Simulation summary

crystal; system; functional; remark; dissociation energy into the defect plus a free CH3 radical (positive if bound), charge 0 conserved [eV]; binding energy (positive if bound) relative to a free CH3 radical (Fermi level at the VBM of 4H-SiC) [eV]; binding energy (positive if bound) relative to a free CH3 radical (Fermi level at mid-gap of 4H-SiC) [eV]; binding energy (positive if bound) relative to a free CH3 radical (Fermi level at the CBM of 4H-SiC) [eV]
near-interface Si dangling bond (O3 backbonds) + CH3, SiO2 on polar 4H-SiC; 4.6 Å into the amorphous SiO2 from interface 1, the Si face, (0001), of 4H-SiC against SiO2; r2SCAN; "one site in one model; the site was built around H, so may be tight; a lower structure may be missing; not checked against measurements"; 3.90; 2.40; 3.70; 3.90